With HSE, we obtain for a pair made of a H interstitial and Ge-site Si in argutite (germanium dioxide) (remark: shallow levels aren't counted) an only stable defect charge of 1 e.
Calculations on an Ag antisite on the K site in orthorhombic AgK2S4Sb in Pnn2, no. 34 (2a (0, 0, 0), allowed μ_i giving the lowest defect ΔH_f) with r2SCAN+rVV10 with HSE06 band edges (remark: further charges may be stable) yield a formation energy (charge 0, Fermi level at VBM) of 0.62 eV, a formation energy (charge -1, Fermi level at VBM) of 2.44 eV and a formation energy (charge -2, Fermi level at VBM) of 4.07 eV.
Calculations on an Ag vacancy in orthorhombic AgBaSe3Y in Cmcm, no. 63 (at the chemical potential limit most favorable to the defect) with r2SCAN+rVV10 with HSE06 band edges yield a defect formation energy at mid-gap of -0.08 eV.
With r²SCAN, we obtain for a neutral O vacancy in orthorhombic MgSeO3 (magnesium selenite) in Pnma, no. 62 (4c position, (x, y, z) = (0.07, 0.25, 0.82), oxygen-rich environment) a formation energy of 3.22 eV.
With r2SCAN+rVV10 with HSE06 band edges, we obtain for K on Ba's site in BaLaAuSeS2 in Cmcm (remark: further charges may be stable) a (0/-1) charge transition level above the VBM of 0.13 eV and a (0/-1) charge transition level below the CBM of 2.31 eV.
With HSE, we obtain for a pair made of Ge-site P and Si-site C in zinc-blende GeSi (long-range-ordered alloy) (remark: C_Si–P_Ge(-1) can rearrange into a lower defect) a total magnetic moment in charge state -1 of 0 μB.
Calculations on interstitial S in Zn4BeS5 in I-4m2 with HSE yield a (+2/+1) charge transition level above the VBM of 0.54 eV, a (+2/+1) charge transition level below the CBM of 3.22 eV, a (+1/0) charge transition level above the VBM of 1.15 eV, a (+1/0) charge transition level below the CBM of 2.61 eV, a (0/-1) charge transition level above the VBM of 3.05 eV and a (0/-1) charge transition level below the CBM of 0.70 eV.
With r2SCAN with HSE06 band edges, we obtain for P-site C in orthorhombic BaP10 in Cmc21, no. 36 (4a (0, 0.45, 0.94), allowed μ_i giving the lowest defect ΔH_f) a defect formation energy at mid-gap of 1.86 eV.
Calculations on orthorhombic C2H5Li2NO6S in Pna21, no. 33 with r2SCAN+rVV10 yield a monolayer electron affinity of 0.26 eV, a layer thickness d (between outermost atomic centres) of 8.60 angstrom, an interlayer d-spacing of the bulk of 8.12 angstrom and a distance of closest approach between atoms of different layers of 1.83 angstrom.
Calculations on the (10-11) surface of C40 TaSi2 in P6422 (ending in half a plane of Si over Si) with r²SCAN yield a surface formation energy of 1.99 J m-2.
Calculations on a Sc vacancy in wolframite-type scandium tantalate with r2SCAN with HSE06 band edges (remark: further charges may be stable) yield a 0–0 transition energy for electron capture starting from charge state +1 of 4.04 eV and a relaxation energy for electron capture in charge state +1 of 3.17 eV.
With HSE, we obtain for a H interstitial in orthorhombic Mo2O11P2 in Pnma, no. 62 a (+1/0) charge transition level above the VBM of 3.05 eV and a (+1/0) charge transition level below the CBM of 1.17 eV.
Calculations on a W vacancy in triclinic N2OSrW in P1, no. 1 (Wyckoff 1a, (x, y, z) = (0.64, 0.62, 0.11), μ_i fixed by the compound's decomposition products) with r2SCAN with HSE06 band edges (remark: further charges may be stable) yield a defect formation energy at mid-gap of 4.00 eV.
Calculations on the (1 1 0) surface of rock-salt mercury selenide in Fm-3m, no. 225 (terminated by HgSe over HgSe) with r²SCAN yield a surface formation energy of 0.45 J m-2.
With r2SCAN with HSE06 band edges, we obtain for F-site S in tetragonal Ba2F6Zn in I4/mmm, no. 139 (Wyckoff position 4c at (0, 0.5, 0)) (remark: further charges may be stable) a spectral width of the emission at T = 300 K (e⁻ capture, initial q = 0) of 0.72 eV.
With r²SCAN, we obtain for a neutral Mn vacancy in D023 MnPd3 in I4/mmm (Mn-rich) a formation energy before geometry optimization of 2.76 eV and a change in total magnetization of 3.9 μB.
With r²SCAN, we obtain for a pair made of an O vacancy and O-site N in baddeleyite-type hafnium oxide (remark: the host may rearrange around N_O–v_O(+7); N_O–v_O(+7) may not be converged; N_O(+5) may not be converged) an association energy (N_{O}⁺⁵ + V_{O}⁺² -> (N_{O}–V_{O})⁺⁷, energy cost of separating the pair) of -1.18 eV.
Calculations on the (01-12) surface of trigonal Ba3ZnNb2O9 (barium zinc niobate) in P-3m1, no. 164 (terminated by half a plane of O over BaNbO, from the bulk band edges) with r²SCAN yield an ionization potential (IP) of 5.78 eV.
Calculations on Mn on Ga's site in K6Na3GaSb4 in P63/mmc with r2SCAN+rVV10 with HSE06 band edges yield a (+1/0) charge transition level above the VBM of 0.07 eV, a (+1/0) charge transition level below the CBM of 1.31 eV, a (0/-1) charge transition level above the VBM of 0.87 eV and a (0/-1) charge transition level below the CBM of 0.51 eV.
Calculations on the (1 3 0) surface of orthorhombic AsBiCa2O6 in Cmc21, no. 36 (terminated by CaO over O, from the bulk band edges) with HSE yield an ionization potential (IP) of 6.07 eV.
With r2SCAN with HSE06 band edges, we obtain for P-site Se in tetragonal BaP2Si2 in P42mc, no. 105 a (+1/0) charge transition level above the VBM of 1.30 eV and a (+1/0) charge transition level below the CBM of 0.04 eV.
With r2SCAN with HSE06 band edges, we obtain for an O vacancy in CaFe2O4-type BaLa2O4 (Wyckoff position 4c at (0.49, 0.25, 0.28)) (remark: further charges may be stable) a 300 K emission peak width (FWHM) for capture of a VBM hole by the +1 charge state of 0.50 eV.
Calculations on interstitial H in ilmenite-type MgSnO3 in R-3 with r2SCAN with HSE06 band edges (remark: further charges may be stable) yield a (+1/-1) charge transition level above the VBM of 4.38 eV and a (+1/-1) charge transition level below the CBM of 0.13 eV.
Calculations on the (110) surface of AgZn2GaS4 in I-42m (ending in AgGaS2 over S, from the bulk band edges) with r²SCAN yield a conduction band minimum below the vacuum level of 4.05 eV.